RhZnSb (110) in F4̄3m, 4.3 Å thin film by r2SCAN+D3(BJ) -> surface energy 1.23 J m-2
ScVO3 in Pnma by GAM -> magnetization M 0.40 μB per atom